a-Si3N4 with an areal density of 4.3 per nm² for NH2 and 4.3 per nm² for NH, reaction N-H* + Hf(MeCp)2Me(OMe) → N-Hf(MeCp)2Me* + MeOH (Hf(MeCp)2Me(OMe) = methoxo(methyl)bis(methylcyclopentadienyl)hafnium), 1.16 nm² supercell, gas pressure 10 Pa | transition-state theory on ωB97M-V//r2SCAN+rVV10 (remark: r2SCAN+rVV10 missed its lab check on sticking probabilities; its edge-sharing tetrahedra may be unusually reactive; one patch of a glass that a learned potential made; the slab has a lower form) | log10 of the net rate per site in s⁻¹, ignoring competing reactions (150 °C) -3.2 | log10 of the net rate per site in s⁻¹, ignoring competing reactions (250 °C) -3.6 | log10 of the net rate per site in s⁻¹, ignoring competing reactions (350 °C) -3.8 | log10 of the net rate per site in s⁻¹, ignoring competing reactions (450 °C) -4.0
amorphous SiO2 with 4.1×10¹⁴ OH/cm², reaction [C6H4N3]* + Ru(EtCp)2 → EtCp* + [C6H4N3]Ru(EtCp) (Ru(EtCp)2 = bis(ethylcyclopentadienyl)ruthenium) at a full inhibitor layer of benzotriazole (bound by benzotriazole + OH* → C6H4N3* + H2O; 2.1 per nm²), less one molecule per cell,, 1.45 nm² supercell, gas pressure 10 Pa | transition-state theory on optB88-vdW//r2SCAN+rVV10 (remark: not checked against measurements; from a constrained structure, not a true saddle; one patch of a glass that a learned potential made; the reference layer relaxed to a lower form; the separated products may be too high; the slab has a lower form; with estimated vibrations) | log10 of the net rate per site in s⁻¹, ignoring competing reactions (150 °C) -27.0 | log10 of the net rate per site in s⁻¹, ignoring competing reactions (250 °C) -21.2 | log10 of the net rate per site in s⁻¹, ignoring competing reactions (350 °C) -17.3
clean (110) facet of W, reaction [C2H5O]* + MoOCl4 → Cl* + [C2H5O]MoOCl3 at a full inhibitor layer of ethanol (bound by EtOH → C2H5O* + ½ H2; 6.7 per nm²), 1.48 nm² supercell, gas pressure 10 Pa | transition-state theory on rev-vdW-DF2//r2SCAN+rVV10 (remark: not checked against measurements; a lower path may exist; each molecule is taken to wait as the bound ion; other bonds change too; the adsorbed precursor is ionized, so this holds only at about one per cell; with estimated vibrations) | log10 of the net rate per site in s⁻¹, ignoring competing reactions (250 °C) 3.9 | log10 of the net rate per site in s⁻¹, ignoring competing reactions (400 °C) 4.1 | log10 of the net rate per site in s⁻¹, ignoring competing reactions (550 °C) 4.1
amorphous Ta2O5 with 4.7×10¹⁴ OH/cm², reaction O-[C4H12NSi]* + HfCl4 → O-HfCl3* + [C4H12NSi]Cl at a full inhibitor layer of bis(dimethylamino)dimethylsilane (bound by SiMe2(NMe2)2 + H* → SiC4H12N* + C2H7N; 3.1 per nm²), 1.27 nm² supercell, gas pressure 10 Pa | transition-state theory on HSE06-D3(BJ)//r2SCAN+rVV10 (remark: not checked against measurements; one patch of a glass that a learned potential made; the slab has a lower form; with estimated vibrations) | log10 of the net rate per site in s⁻¹, ignoring competing reactions (150 °C) -16.1 | log10 of the net rate per site in s⁻¹, ignoring competing reactions (250 °C) -13.4 | log10 of the net rate per site in s⁻¹, ignoring competing reactions (350 °C) -11.5
TiN(100) (clean surface), reaction SiMe2(nBu)(NMe2) → SiMe2(nBu)* + NMe2* (SiMe2(nBu)(NMe2) = butyl(dimethylamino)dimethylsilane), 1.16 nm² supercell, gas pressure 10 Pa | transition-state theory on optB88-vdW//r2SCAN+rVV10 (remark: r2SCAN+rVV10 missed its lab check on sticking probabilities; crowded by its periodic images; the product can fall back, so it assumes a further step that takes 1 s; with estimated vibrations) | log10 of the net rate per site in s⁻¹, ignoring competing reactions (150 °C) -11.8 | log10 of the net rate per site in s⁻¹, ignoring competing reactions (250 °C) -12.2 | log10 of the net rate per site in s⁻¹, ignoring competing reactions (350 °C) -13.1 | log10 of the net rate per site in s⁻¹, ignoring competing reactions (450 °C) -13.6
silicon (100) surface, 2×1 dimer reconstruction, with one hydrogen atom on each dimer atom, reaction Hacac → acac* + H* (by O-H scission, opening one of the surface's Si-Si bonds; Hacac = acetylacetone (enol)), 1.18 nm² supercell, gas pressure 10 Pa | transition-state theory on r2SCAN+rVV10 (remark: this method missed its lab check on sticking probabilities; the product can fall back, so it assumes a further step that takes 1 s; the saddle may be that of another motion; with estimated vibrations) | log10 of the net rate per site in s⁻¹, ignoring competing reactions (150 °C) -12.8 | log10 of the net rate per site in s⁻¹, ignoring competing reactions (250 °C) -10.5 | log10 of the net rate per site in s⁻¹, ignoring competing reactions (350 °C) -9.7 | log10 of the net rate per site in s⁻¹, ignoring competing reactions (450 °C) -10.1
amorphous HfO2 with 6.7×10¹⁴ OH/cm², reaction C3H7Cl2Si* + H* → C3H8 + Cl2Si* at a full inhibitor layer of trichloro(propyl)silane (bound by Si(nPr)Cl3 + H* → SiC3H7Cl2* + HCl; 2.5 per nm²), supercell area of 1.19 nm² | transition-state theory on rev-vdW-DF2//r2SCAN+rVV10 (remark: r2SCAN+rVV10 missed its lab check on layers' densities and losses; a lower path may exist; one patch of a glass that a learned potential made; the loss may only thin the layer; with estimated vibrations) | log10 of the net rate per site in s⁻¹, ignoring competing reactions (150 °C) -14.0 | log10 of the net rate per site in s⁻¹, ignoring competing reactions (250 °C) -8.9 | log10 of the net rate per site in s⁻¹, ignoring competing reactions (350 °C) -5.4 | log10 of the net rate per site in s⁻¹, ignoring competing reactions (450 °C) -2.9
clean (110) facet of Mo, reaction Ru(EtCp)2 → Ru(EtCp)* + EtCp* (Ru(EtCp)2 = bis(ethylcyclopentadienyl)ruthenium) at a full inhibitor layer of butanethiol (bound by BuSH → C4H9S* + ½ H2; 5.9 per nm²), less one molecule per cell,, 1.54 nm² supercell, gas pressure 10 Pa | transition-state theory on rev-vdW-DF2//r2SCAN+rVV10 (remark: not checked against measurements; a product has no bond to the surface, and might desorb; from a constrained structure, not a true saddle; the inhibitors move aside, over an unknown barrier; the top may be a constrained point on the way into the layer; with estimated vibrations) | log10 of the net rate per site in s⁻¹, ignoring competing reactions (150 °C) -33.1 | log10 of the net rate per site in s⁻¹, ignoring competing reactions (250 °C) -27.1 | log10 of the net rate per site in s⁻¹, ignoring competing reactions (350 °C) -22.9
clean (0001) facet of Ru, reaction Ru(dmbd)(CO)3 → C9H9O3Ru* + H* (by C-H scission; Ru(dmbd)(CO)3 = tricarbonyl(2,3-dimethylbutadiene)ruthenium) at a full inhibitor layer of acetic acid (bound by AcOH → C2H3O2* + ½ H2; 7.6 per nm²), less one molecule per cell,, 1.57 nm² supercell, gas pressure 10 Pa | transition-state theory on rev-vdW-DF2//r2SCAN+rVV10 (remark: not checked against measurements; a product has no bond to the surface, and might desorb; assumes that the H is carried off; with estimated vibrations) | log10 of the net rate per site in s⁻¹, ignoring competing reactions (150 °C) -24.5 | log10 of the net rate per site in s⁻¹, ignoring competing reactions (250 °C) -20.4 | log10 of the net rate per site in s⁻¹, ignoring competing reactions (350 °C) -17.5
clean (111) facet of Cu, reaction Ru(EtCp)2 → Ru(EtCp)* + EtCp* (Ru(EtCp)2 = bis(ethylcyclopentadienyl)ruthenium) at a full inhibitor layer of pyridine (bound by pyridine → C5H4N* + ½ H2; 4.7 per nm²), 1.48 nm² supercell, gas pressure 10 Pa | transition-state theory on r2SCAN+rVV10 (remark: not checked against measurements; a surface atom is drawn up, over an unknown barrier; from a constrained structure, not a true saddle; the final products' energy is unknown; with estimated vibrations) | log10 of the net rate per site in s⁻¹, ignoring competing reactions (150 °C) -44.0 | log10 of the net rate per site in s⁻¹, ignoring competing reactions (250 °C) -35.7 | log10 of the net rate per site in s⁻¹, ignoring competing reactions (350 °C) -30.1
amorphous Al2O3 with 7.2 OH per nm², reaction O-H* + MoO2Cl2 → O-MoO2Cl* + HCl at a full inhibitor layer of butyltrihydroxysilane (bound by Si(nBu)(OH)3 + OH* → SiC4H11O3* + H2O; 3.6 per nm²), less one molecule per cell,, 1.11 nm² cell, gas at 10 Pa | transition-state theory on HSE06-D3(BJ)//r2SCAN+rVV10 (remark: not checked against measurements; an unconfirmed saddle; one patch of a glass that a learned potential made; the separated products may be too high; the slab has a lower form; with estimated vibrations) | log10 of the net rate per site in s⁻¹, ignoring competing reactions (250 °C) 4.2 | log10 of the net rate per site in s⁻¹, ignoring competing reactions (400 °C) 4.1 | log10 of the net rate per site in s⁻¹, ignoring competing reactions (550 °C) 4.0
clean TiSi2(001) with the C54 structure, reaction HfCpCl3 → HfCl3* + C5H5* (HfCpCl3 = trichloro(cyclopentadienyl)hafnium), 1.57 nm² supercell, gas pressure 10 Pa | transition-state theory on optB88-vdW//r2SCAN+rVV10 (remark: r2SCAN+rVV10 missed its lab check on sticking probabilities; a higher saddle may lie on the way; includes a rearrangement of the surface; other bonds change too; the product can fall back, so it assumes a further step that takes 1 s; the slab has a lower form; with estimated vibrations) | log10 of the net rate per site in s⁻¹, ignoring competing reactions (150 °C) 1.8 | log10 of the net rate per site in s⁻¹, ignoring competing reactions (250 °C) 1.6 | log10 of the net rate per site in s⁻¹, ignoring competing reactions (350 °C) 1.4 | log10 of the net rate per site in s⁻¹, ignoring competing reactions (450 °C) 1.3
clean (0001) facet of Co, reaction Ru(tmm)(CO)3 → C7H5O3Ru* + H* (by C-H scission; Ru(tmm)(CO)3 = tricarbonyl(trimethylenemethane)ruthenium) at a full inhibitor layer of bis(dimethylamino)dimethylsilane (bound by SiMe2(NMe2)2 → SiC6H17N2* + ½ H2; 0.7 per nm²), 1.47 nm² supercell, gas pressure 10 Pa | transition-state theory on optB88-vdW//r2SCAN+rVV10 (remark: not checked against measurements; assumes that the H is carried off; with estimated vibrations) | log10 of the net rate per site in s⁻¹, ignoring competing reactions (150 °C) 4.2 | log10 of the net rate per site in s⁻¹, ignoring competing reactions (250 °C) 4.2 | log10 of the net rate per site in s⁻¹, ignoring competing reactions (350 °C) 4.1
Cu2O(100) with 5.6 bridging OH per nm² (a model of copper's native oxide), reaction O-H* + MoCl5 → O-MoCl4* + HCl at a full inhibitor layer of ethanol (bound by EtOH + OH* → C2H5O* + H2O; 5.6 per nm²), less one molecule per cell,, 1.43 nm² cell, gas at 10 Pa | transition-state theory on HSE06-D3(BJ)//r2SCAN+rVV10 (remark: not checked against measurements; an unconfirmed saddle; its electronic state is in doubt; the separated products may be too high; with estimated vibrations) | log10 of the net rate per site in s⁻¹, ignoring competing reactions (250 °C) 3.2 | log10 of the net rate per site in s⁻¹, ignoring competing reactions (400 °C) 4.0 | log10 of the net rate per site in s⁻¹, ignoring competing reactions (550 °C) 3.8